α-WB, grain-boundary-free, perfectly rough surfaces (p = 0), orientationally averaged
functional: RPBE + a Boltzmann size-effect model
remark: not checked against measurements; its bulk resistivity comes from a calculation that missed its lab check
resistivity of a 5 nm wide square wire at 295 K: 39.2 μΩ·cm
resistivity of a 10 nm wide square wire at 295 K: 28.0 μΩ·cm
resistivity of a 20 nm wide square wire at 295 K: 22.4 μΩ·cm
resistivity of a 50 nm wide square wire at 295 K: 19.3 μΩ·cm

Au3 Hf1 (Pmmn), top surface (100), transport along [001], monocrystalline, completely diffuse boundary scattering, cell chosen with a < b
functional: r2SCAN + a Boltzmann size-effect model
remark: not checked against measurements; its bulk resistivity comes from a calculation that missed its lab check
resistivity of a 5 nm wide square wire at 295 K: 76.5 μΩ·cm
resistivity of a 10 nm wide square wire at 295 K: 55.3 μΩ·cm
resistivity of a 20 nm wide square wire at 295 K: 44.5 μΩ·cm

Ag2 Ca1 (Imma), J ∥ [11-1] on (101), single crystal, Fuchs-Sondheimer-type diffuse surfaces with p = 0
functional: r2SCAN + a Boltzmann size-effect model
remark: not checked against measurements; its bulk resistivity comes from a calculation that missed its lab check
resistivity of a 5 nm wide square wire at 295 K: 43.2 μΩ·cm
resistivity of a 10 nm wide square wire at 295 K: 25.7 μΩ·cm
resistivity of a 20 nm wide square wire at 295 K: 16.9 μΩ·cm

MoPt2-type WPt2, grain-boundary-free, perfectly rough surfaces (p = 0), orientationally averaged
functional: RPBE + a Boltzmann size-effect model
remark: not checked against measurements; its bulk resistivity comes from a calculation that missed its lab check
resistivity of a 5 nm wide square wire at 295 K: 50.7 μΩ·cm
resistivity of a 10 nm wide square wire at 295 K: 37.1 μΩ·cm
resistivity of a 20 nm wide square wire at 295 K: 30.3 μΩ·cm
resistivity of a 50 nm wide square wire at 295 K: 26.3 μΩ·cm

Cu2 La1 Si2 (I4/mmm), J ∥ [100] on (001), single crystal, Fuchs-Sondheimer-type diffuse surfaces with p = 0
functional: r2SCAN + a Boltzmann size-effect model
remark: not checked against measurements; its bulk resistivity comes from a calculation that missed its lab check
resistivity of a 5 nm wide square wire at 295 K: 48.6 μΩ·cm
resistivity of a 10 nm wide square wire at 295 K: 30.5 μΩ·cm
resistivity of a 20 nm wide square wire at 295 K: 21.3 μΩ·cm